Calculated properties

[PBEsol on rescaled r2SCAN geometries] rhodium aluminide (RhAl) [Pm-3m], freestanding 1.05-nm-thick (110)-oriented thin film, 5 atomic layers, with 8 Cl atoms/nm² adsorbed in an ordered layer on the top face (remark: not checked against measurements; the adsorbed atoms are so close that they probably repel and overlap): adsorption energy per Cl atom (against ½ Cl2, negative if bound, without zero-point energy) = -1.81 eV
[RPBE on rescaled r2SCAN geometries] Cu [Fm-3m], free-standing 0.62 nm thick (111) film, 3 atomic layers, with 9 Cl atoms/nm² adsorbed in an ordered layer on the top face (remark: not checked against measurements; the adsorbed atoms are so close that they probably repel and overlap): adsorption energy per Cl atom (against ½ Cl2, negative if bound, without zero-point energy) = -0.56 eV
[PBEsol on rescaled r2SCAN geometries] nickel monoaluminide (NiAl) [Pm-3m], freestanding 0.74-nm-thick (111)-oriented thin film, 9 atomic layers, both faces Al-terminated, with 7.1 Cl atoms/nm² adsorbed in an ordered layer on the top face (remark: not checked against measurements): adsorption energy per Cl atom (against ½ Cl2, negative if bound, without zero-point energy) = -2.32 eV
[r²SCAN] Rh [Fm-3m], free-standing 1.21 nm thick (110) film, 9 atomic layers, with 9.8 Cl atoms/nm² adsorbed in an ordered layer on the top face (remark: not checked against measurements; magnetic here, unlike the bulk, perhaps spuriously; the adsorbed atoms are so close that they probably repel and overlap): adsorption energy per Cl atom (against ½ Cl2, negative if bound, without zero-point energy) = -1.59 eV
[r²SCAN] iridium (Ir) [Fm-3m], freestanding 0.77-nm-thick (100)-oriented thin film, 4 atomic layers, with 6.7 Cl atoms/nm² adsorbed in an ordered layer on the top face (remark: not checked against measurements): adsorption energy per Cl atom (against ½ Cl2, negative if bound, without zero-point energy) = -2.18 eV
[r²SCAN] tantalum (Ta) [Im-3m], freestanding 1.17-nm-thick (110)-oriented thin film, 5 atomic layers, with 6.5 Cl atoms/nm² adsorbed in an ordered layer on the top face (remark: not checked against measurements): adsorption energy per Cl atom (against ½ Cl2, negative if bound, without zero-point energy) = -3.39 eV
[RPBE on rescaled r2SCAN geometries] molybdenum (Mo) [Im-3m], freestanding 0.73-nm-thick (111)-oriented thin film, 8 atomic layers, with 5.8 Cl atoms/nm² adsorbed in an ordered layer on the top face (remark: not checked against measurements): adsorption energy per Cl atom (against ½ Cl2, negative if bound, without zero-point energy) = -2.79 eV
[PBEsol on rescaled r2SCAN geometries] RuAl [Pm-3m], free-standing 1.12 nm thick (111) film, 13 atomic layers, both faces Al-terminated, with 6.5 Cl atoms/nm² adsorbed in an ordered layer on the top face (remark: not checked against measurements): adsorption energy per Cl atom (against ½ Cl2, negative if bound, without zero-point energy) = -2.49 eV
[RPBE on rescaled r2SCAN geometries] IrAl [Pm-3m], freestanding 0.64-nm-thick (110)-oriented thin film, 3 atomic layers, with 7.9 Cl atoms/nm² adsorbed in an ordered layer on the top face (remark: not checked against measurements; the adsorbed atoms are so close that they probably repel and overlap): adsorption energy per Cl atom (against ½ Cl2, negative if bound, without zero-point energy) = -1.36 eV
[PBEsol on rescaled r2SCAN geometries] cobalt disilicide (CoSi2) [Fm-3m], freestanding 0.61-nm-thick (111)-oriented thin film, 6 atomic layers, both faces Si-terminated and cut 0.77 Å above the next Co layer, with 8.2 Cl atoms/nm² adsorbed in an ordered layer on the top face (remark: not checked against measurements): adsorption energy per Cl atom (against ½ Cl2, negative if bound, without zero-point energy) = -1.84 eV
[PBEsol on rescaled r2SCAN geometries] MoP [P-6m2], free-standing 1.12 nm thick (10-10) film, 8 atomic layers, unlike faces with the top one P-terminated, with 9.7 Cl atoms/nm² adsorbed in an ordered layer on the top face (remark: not checked against measurements; the adsorbed atoms are so close that they probably repel and overlap): adsorption energy per Cl atom (against ½ Cl2, negative if bound, without zero-point energy) = -1.20 eV
[PBEsol on rescaled r2SCAN geometries] tantalum nitride (TaN) [P-6m2], freestanding 0.72-nm-thick (0001)-oriented thin film, 5 atomic layers, both faces Ta-terminated, with 6.7 Cl atoms/nm² adsorbed in an ordered layer on the top face (remark: not checked against measurements; the adsorbed atoms are so close that they probably repel and overlap): adsorption energy per Cl atom (against ½ Cl2, negative if bound, without zero-point energy) = -3.40 eV